[r²SCAN] cubic Rh2NiGe (rhodium nickel germanide) (space group Fm-3m), neutral Ge_Rh, 32-atom supercell: mean outward shift of the defect site's first shell of neighbours = -0.029 Å, largest shift of a host atom = 0.189 Å
[r²SCAN] orthorhombic Ge4Si3Sn (space group Fmm2), neutral Sn_Ge (site 4 of 4), 32-atom supercell: mean outward shift of the defect site's first shell of neighbours = 0.131 Å, largest shift of a host atom = 0.145 Å
[r²SCAN] monoclinic Zr2TiRuN4 (zirconium titanium ruthenium nitride) (space group P21/m), neutral V_N (next to 3 Ti and 3 Zr), 32-atom supercell: mean outward shift of the defect site's first shell of neighbours = 0.068 Å, largest shift of a host atom = 0.175 Å
[r²SCAN] monoclinic Ge5Si7 (space group Pm), neutral V_Si (site 3 of 7), 24-atom supercell: mean outward shift of the defect site's first shell of neighbours = -0.545 Å, largest shift of a host atom = 2.107 Å
[r²SCAN] tetragonal LiAgGa2Se4 (lithium silver gallium selenide) (space group I-4), neutral V_Ga (site 2 of 2), 32-atom supercell: mean outward shift of the defect site's first shell of neighbours = -0.121 Å, largest shift of a host atom = 0.235 Å
[PBEsol] DyAl3B4O12 (space group R32), neutral O vacancy (site 1 of 3), 40-atom cell: mean outward shift of the defect site's first shell of neighbours = -0.107 Å, largest shift of a host atom = 0.107 Å
[r2SCAN+D3(BJ)] trigonal Pt5S4Se5Te (space group P3m1), neutral V_Pt (site 4 of 5), 45-atom supercell: mean outward shift of the defect site's first shell of neighbours = 0.038 Å, largest shift of a host atom = 0.349 Å
[r²SCAN] orthorhombic Rh2Sb (rhodium antimonide) (space group Pnma), neutral V_Rh (site 2 of 2), 24-atom supercell: mean outward shift of the defect site's first shell of neighbours = -0.034 Å, largest shift of a host atom = 0.118 Å
[r²SCAN] monoclinic In3GaAl3P7 (indium gallium aluminum phosphide) (space group Cm), neutral V_In (site 1 of 3), 42-atom supercell: mean outward shift of the defect site's first shell of neighbours = -0.232 Å, largest shift of a host atom = 0.348 Å
[r²SCAN] cubic intermetallic RuSn (space group Pm-3m), neutral V_Ru, 32-atom supercell: mean outward shift of the defect site's first shell of neighbours = -0.064 Å, largest shift of a host atom = 0.064 Å
[r²SCAN] monoclinic intermetallic Ba3Mg2In7 (space group C2/m), neutral V_In (6-fold site), 36-atom supercell: mean outward shift of the defect site's first shell of neighbours = -0.064 Å, largest shift of a host atom = 0.097 Å
[r²SCAN] Ga2Al5As7 (space group R3m), neutral Al-on-Ga antisite (site 1 of 2), 42-atom cell: mean outward shift of the defect site's first shell of neighbours = -0.001 Å, largest shift of a host atom = 0.003 Å
[r²SCAN] RhSn4 (space group C2/m), neutral Rh vacancy, 30-atom cell: mean outward shift of the defect site's first shell of neighbours = -0.057 Å, largest shift of a host atom = 0.117 Å
[r²SCAN] cubic LuFe4Cu3O12 (lutetium iron copper oxide) (space group Im-3), neutral V_Fe, 40-atom supercell: mean outward shift of the defect site's first shell of neighbours = 0.147 Å, largest shift of a host atom = 0.497 Å
[r²SCAN] orthorhombic K2Po2Zn (space group Ibam), neutral V_K, 30-atom supercell: mean outward shift of the defect site's first shell of neighbours = -0.019 Å, largest shift of a host atom = 0.146 Å
[r²SCAN] YPdSn (space group P31m), neutral Pd-on-Y antisite, 27-atom cell: mean outward shift of the defect site's first shell of neighbours = -0.064 Å, largest shift of a host atom = 0.257 Å
[r²SCAN] cubic intermetallic V2Pd (space group Fd-3m), neutral v_V, 24-atom supercell: mean outward shift of the defect site's first shell of neighbours = -0.185 Å, largest shift of a host atom = 0.208 Å
[r²SCAN] monoclinic Y6ScInN8 (yttrium scandium indium nitride) (space group P2/m), neutral In_Y (site 3 of 4), 32-atom supercell: mean outward shift of the defect site's first shell of neighbours = 0.004 Å, largest shift of a host atom = 0.080 Å
[r²SCAN] Ni9SiSb2 (space group P4/mmm), neutral Sb vacancy, 48-atom cell: mean outward shift of the defect site's first shell of neighbours = -0.061 Å, largest shift of a host atom = 0.074 Å
[r²SCAN] Ti6AuAs2 (space group P31m), neutral Ti vacancy (6-fold site), 27-atom cell: mean outward shift of the defect site's first shell of neighbours = -0.276 Å, largest shift of a host atom = 1.075 Å
[r²SCAN] tetragonal intermetallic BaPtAl6 (space group P4/mmm), neutral V_Al (5-fold site), 32-atom supercell: mean outward shift of the defect site's first shell of neighbours = 0.056 Å, largest shift of a host atom = 0.087 Å
[r²SCAN] tetragonal Zr3Pt4Sb4 (zirconium platinum antimonide) (space group I-42m), neutral V_Pt, 33-atom supercell: mean outward shift of the defect site's first shell of neighbours = -0.097 Å, largest shift of a host atom = 0.194 Å
[r²SCAN] cubic Y2Pd6B (yttrium palladium boride) (space group Fm-3m), neutral Pd_Y, 36-atom supercell: mean outward shift of the defect site's first shell of neighbours = -0.036 Å, largest shift of a host atom = 0.036 Å
[r²SCAN] tetragonal Zr2TiC3 (zirconium titanium carbide) (space group I4/mmm), neutral V_Zr, 30-atom supercell: mean outward shift of the defect site's first shell of neighbours = 0.098 Å, largest shift of a host atom = 0.181 Å
[r²SCAN] monoclinic Ge2Sc2Se5 (space group Cm), neutral V_Se (site 1 of 5), 36-atom supercell: mean outward shift of the defect site's first shell of neighbours = -0.104 Å, largest shift of a host atom = 0.671 Å
[r²SCAN] cubic Ca3NTe (space group Pm-3m), neutral V_Te, 40-atom supercell: mean outward shift of the defect site's first shell of neighbours = -0.062 Å, largest shift of a host atom = 0.062 Å
[r²SCAN] tetragonal B2CV5 (space group I4/mcm), neutral v_B, 32-atom supercell: mean outward shift of the defect site's first shell of neighbours = 0.030 Å, largest shift of a host atom = 0.131 Å
[r²SCAN] tetragonal intermetallic LaRhGa3 (space group I4mm), neutral La_Ga (5-fold site), 25-atom supercell: mean outward shift of the defect site's first shell of neighbours = 0.250 Å, largest shift of a host atom = 0.375 Å
[PBEsol] In2SnBr2I2 (space group P-1), neutral Br-on-I antisite, 35-atom cell: mean outward shift of the defect site's first shell of neighbours = -0.098 Å, largest shift of a host atom = 0.166 Å
[r2SCAN+D3(BJ)] triclinic Sb3ScSe4Te2 (space group P1), neutral V_Te (site 1 of 2), 30-atom supercell: mean outward shift of the defect site's first shell of neighbours = -0.161 Å, largest shift of a host atom = 0.465 Å
[HSE06] orthorhombic Sc2GaAl2N5 (scandium gallium aluminum nitride) (space group Imm2), neutral V_Ga, 50-atom supercell: mean outward shift of the defect site's first shell of neighbours = 0.295 Å, largest shift of a host atom = 0.311 Å
[HSE06] monoclinic Li3AlGa2O6 (lithium aluminum gallium oxide) (space group Cm), neutral V_O (site 3 of 4), 36-atom supercell: mean outward shift of the defect site's first shell of neighbours = -0.024 Å, largest shift of a host atom = 0.173 Å